- decomposition of surface-bound CH3CH(CH3)OH to surface-bound CH3CH(CH2)OH and H on Mo(110) with 5.3 coadsorbed Br atoms per nm², supercell area of 1.12 nm²: harmonic transition-state theory on RPBE//rev-vdW-DF2 (remark: any barrier to entering the layer is left out; may be too fast, as any rise to the separated fragments isn't counted) common logarithm of the reaction probability per surface collision from the gas phase at 300 °C, layer blocking not included -17.0
- elementary step *N2H4 → 2 *NH2 on Ir(111) in the presence of 2.9 preadsorbed PF3 species per nm², supercell area of 1.03 nm²: harmonic transition-state theory on optB88-vdW//rev-vdW-DF2 (remark: the same calculation in rev-vdW-DF2 missed its lab check on clean surfaces' barriers; the barrier may be too low, as DFT didn't follow the whole path; any barrier to entering the layer is left out) common logarithm of the reaction probability per surface collision from the gas phase at 300 °C, layer blocking not included 0.0
- decomposition of surface-bound RhCl3 to surface-bound RhCl2 and Cl on Rh(111) with 9.9 coadsorbed Si atoms per nm², supercell area of 1.01 nm²: harmonic transition-state theory on optB88-vdW//rev-vdW-DF2 (remark: the same calculation in rev-vdW-DF2 missed its lab check on clean surfaces' barriers; may be too fast, as any rise to the separated fragments isn't counted) log10 of the reaction probability per gas-surface collision at 300 °C 0.0
- the reaction Ru(acac)3* → Ru(CH3C(O)CHC(CH2)O)(acac)2* + H* on Ru(10-15) precovered with 5.9 CO per nm², 1.69 nm² cell, acac: acetylacetonate: harmonic transition-state theory on rev-vdW-DF2 (remark: this method missed its lab check on clean surfaces' barriers; any barrier to entering the layer is left out; may be too fast, as any rise to the separated fragments isn't counted) common logarithm of the reaction probability per surface collision from the gas phase at 300 °C, layer blocking not included 0.0